DFT results

We ran vdW-DF-cx on FeSi-type MnSi (-0.5% (001) biaxial strain) and found that its near-Fermi-level density of states (DOS, window half-width ≈ 0.2 eV) is 0.679 states/eV per atom, its spin polarisation of the electronic states near the Fermi level is -43.74 % and its max. atomic spin moment m_s is 0.984 μ_B. Measurements on unstrained MnSi (cubic B20, P213) find an ordered moment of 0.4 μB (for Mn, helimagnetic ordered state).

When Fe5Co2 in Fmmm, no. 69 (-1.2% (001) biaxial strain) is calculated with GGA-PBE, the near-Fermi-level density of states (DOS, window half-width ≈ 0.2 eV) is 0.843 states/eV per atom, the spin polarisation of the electronic states near the Fermi level is -9.64 %, the max. atomic spin moment m_s is 2.625 μ_B, the E(ε) − E(0) is 3.745 meV per atom and the half-trace of the in-plane stress tensor (compression negative) is -4.393 GPa.

We ran DFT-LDA on rhombohedral Sb in R-3m, no. 166 (remark: doubtful) and found that its near-Fermi-level density of states (DOS, window half-width ≈ 0.2 eV) is 0.062 states/eV per atom.

We ran GGA-PBE on LaIrGe3 in I4mm, no. 107 and found that its near-Fermi-level density of states (DOS, window half-width ≈ 0.2 eV) is 0.301 states/eV per atom, its ħω_p (directional average) is 3.602 eV, its Drude plasma frequency for light polarized in the basal plane is 3.435 eV, its c-axis Drude plasma frequency is 3.913 eV, its direction-averaged ρλ is 22.30 10⁻¹⁶ Ω m² and its ρ_0λ within the basal plane is 25.10 10⁻¹⁶ Ω m².

We ran GGA-PBE on Hf2TiCN2 in P-3m1, no. 164 and found that its near-Fermi-level density of states (DOS, window half-width ≈ 0.2 eV) is 0.346 states/eV per atom.

When Ca6BiSiN2 in Fm-3m, no. 225 is calculated with GGA-PBEsol, the near-Fermi-level density of states (DOS, window half-width ≈ 0.2 eV) is 0.508 states/eV per atom, the G_VRH is 46.38 GPa, the Young's modulus E in the Hill approximation is 110.9 GPa, the single-crystal elastic constant C11 is 122.2 GPa, the single-crystal elastic constant C12 is 29.93 GPa and the single-crystal elastic constant C44 is 46.53 GPa.

When PtCoOSe in R3m, no. 160 is calculated with optB86b-vdW (remark: doubtful), the near-Fermi-level density of states (DOS, window half-width ≈ 0.2 eV) is 0.485 states/eV per atom.

We ran DFT-LDA on Zn6SnPbO2 in Fm-3m, no. 225 and found that its near-Fermi-level density of states (DOS, window half-width ≈ 0.2 eV) is 0.393 states/eV per atom.